{"formula": "Hf1 O8 Si2 Sn1", "sg": "I-4m2, tetragonal", "xc": "SevenNet-l3i5 (machine-learned potential)", "heat of formation [eV atom⁻¹]": -2.62}
{"formula": "cubic strontium stannate", "sg": "Pm-3m, cubic", "xc": "PBEsol", "heat of formation [eV atom⁻¹]": -2.31}